Task: estimate the DFT-HSE06 result for LuTaO4 (lutetium orthotantalate) [C2/m, No. 12].
Answer: calculated band gap 5.49 eV

Q: What does DFT-HSE06 give for the Mg2Pb3S3Se2 (11-20) surface [R-3m, No. 166] (slab thickness = 4.0 Å)?
A: The calculated band gap is 3.13 eV.